Simulation summary

Formula; Space group; Case; experiment; Functional; Remark; Result
KTaO3; Pm-3m; cubic perovskite structure, in tension along [110], other stresses relaxed; -; r²SCAN; "run without spin, though a magnetic state lies lower at the highest stress; on a k-mesh that may miss the band edges"; calculated band-gap energy at 0% tensile elongation 2.62 eV
LiF; Fm-3m, no. 225; tensile loading in the [110] direction, uniaxial stress state; -; HSE06 on r²SCAN geometries; "past the first instability in r2SCAN; on a coarse k-mesh that may miss the band edges"; band gap at the r2SCAN maximum stress 9.54 eV
BAs; F-43m, no. 216; (110) cleavage, interlayer spacing 1.69 Å at the cut, mixed B/As termination on both faces; -; r²SCAN; on a k-mesh that may miss the band edges; "calculated E_g (rigid opening δ = 0.15 Å) 1.31 eV; calculated E_g (rigid opening δ = 0.3 Å) 1.24 eV; calculated E_g (rigid opening δ = 0.45 Å) 1.15 eV; calculated E_g (rigid opening δ = 0.6 Å) 0.99 eV; calculated E_g (rigid opening δ = 0.8 Å) 0.68 eV; calculated E_g (rigid opening δ = 1.05 Å) 0.31 eV"
GaSb; F-43m; under a constant hydrostatic pressure of 4 GPa, in tension along [100], other stresses relaxed, stress and strain counted from the hydrostatic state; -; HSE06 on r²SCAN geometries; on a coarse k-mesh that may miss the band edges; band gap at the r2SCAN maximum stress 0.00 eV
LiNbO3; R3c, no. 161; (10-10) cleavage, LiNbO3-type structure, a corrugated cut whose sides interlock by 0.24 Å, with O outermost on one side and Li and O on the other; -; r²SCAN; "may depend on the slab's thickness; on a k-mesh that may miss the band edges"; calculated energy gap E_g after rigid separation to a large distance 0.02 eV
TaN; Fm-3m; free-standing 0.42 nm diameter [111] nanowire, 10 atoms per repeat, as Ta5N5; undoped TaN (NaCl type, Fm-3m): band gap = 0 eV (a metal, no gap); RPBE on rescaled r²SCAN geometries; -; calculated band gap 0.51 eV
Ga2O3; R-3c, no. 167; corundum-type, under pure shear stress along [-1100] on (0001); -; HSE06 on r²SCAN geometries; "past the first instability in r2SCAN; on a coarse k-mesh that may miss the band edges"; band gap at the r2SCAN maximum stress 3.96 eV
SiC; F-43m, no. 216; (100) cleavage, cleavage between adjacent Si and C planes spaced 1.09 Å apart; -; r²SCAN; on a k-mesh that may miss the band edges; "calculated E_g (rigid opening δ = 0.15 Å) 1.45 eV; calculated E_g (rigid opening δ = 0.3 Å) 0.66 eV; calculated E_g (rigid opening δ = 0.45 Å) 0.00 eV; calculated E_g (rigid opening δ = 0.54 Å) 0.00 eV; calculated E_g (rigid opening δ = 0.6 Å) 0.00 eV; calculated E_g (rigid opening δ = 0.8 Å) 0.00 eV"
AlN; P63mc, no. 186; (01-12) cleavage, w-structure, interlocking corrugated cut (interdigitation 0.61 Å), both halves ending in N; -; r²SCAN; "may depend on the slab's thickness; this cut was chosen for its relaxed work, and a flat one may break fewer bonds; on a k-mesh that may miss the band edges"; calculated energy gap E_g after rigid separation to a large distance 0.00 eV
InGaZnO4; R3m, no. 160; (0001) cleavage, cation-ordered R3m, 1.96 Å plane separation at the cut, O outermost on one face and Ga with O on the other; -; r²SCAN; on a k-mesh that may miss the band edges; "calculated E_g (rigid opening δ = 1.05 Å) 0.00 eV; calculated E_g (rigid opening δ = 1.4 Å) 0.00 eV; calculated E_g (rigid opening δ = 1.9 Å) 0.00 eV; calculated E_g (rigid opening δ = 2.6 Å) 0.00 eV; calculated E_g (rigid opening δ = 3.6 Å) 0.00 eV"
Sb2Te3; R-3m, no. 166; tetradymite structure, stretched along [2-1-10] under uniaxial stress; -; r²SCAN+rVV10; on a k-mesh that may miss the band edges; "calculated band-gap energy at 0% tensile elongation 0.28 eV; calculated band-gap energy at 1% tensile elongation 0.24 eV; calculated band-gap energy at 2.5% tensile elongation 0.15 eV; calculated band-gap energy at 5% tensile elongation 0.03 eV"
AlP; F-43m; in shear on (111) along [1-10], other stresses relaxed; -; HSE06 on r²SCAN geometries; on a coarse k-mesh that may miss the band edges; band gap at the r2SCAN maximum stress 0.00 eV
HfO2; Pca21, no. 29; (010) cleavage, polar orthorhombic structure, axes b < c < a, cut between atomic planes 0.71 Å apart, with O outermost on both sides; -; r²SCAN; on a k-mesh that may miss the band edges; "calculated E_g (rigid opening δ = 1.4 Å) 3.64 eV; calculated E_g (rigid opening δ = 1.9 Å) 3.38 eV; calculated E_g (rigid opening δ = 2.6 Å) 3.17 eV; calculated E_g (rigid opening δ = 3.6 Å) 3.14 eV"
SrTiO3; Pm-3m, no. 221; (100) cleavage, cubic perovskite, cut between planes 1.95 Å apart, Sr–O-terminated on one side and Ti–O-terminated on the other; -; r²SCAN; "in r2SCAN the structure is unstable, or nearly so, even before it's strained; on a k-mesh that may miss the band edges"; "calculated E_g (rigid opening δ = 1.4 Å) 1.52 eV; calculated E_g (rigid opening δ = 1.9 Å) 1.53 eV; calculated E_g (rigid opening δ = 2.6 Å) 1.63 eV; calculated E_g (rigid opening δ = 3.6 Å) 1.70 eV"
ZnO; P63mc, no. 186; wurtzite-type, uniaxial tension along [2-1-10] superimposed on a constant 8 GPa hydrostatic pressure, other stresses relaxed, stress and strain excluding the hydrostatic preload; -; r²SCAN; on a coarse k-mesh that may miss the band edges; band gap at the r2SCAN maximum stress 1.42 eV
InAs; F-43m, no. 216; uniaxial tension along [100] superimposed on a constant hydrostatic pressure of 4 GPa, other stress components relaxed, stress and strain relative to the hydrostatic state; -; r²SCAN; on a k-mesh that may miss the band edges; "calculated band-gap energy at 0% tensile elongation 0.40 eV; calculated band-gap energy at 1% tensile elongation 0.36 eV; calculated band-gap energy at 2.5% tensile elongation 0.30 eV; calculated band-gap energy at 5% tensile elongation 0.18 eV; calculated band-gap energy at 7.5% tensile elongation 0.00 eV; calculated band-gap energy at 10% tensile elongation 0.00 eV"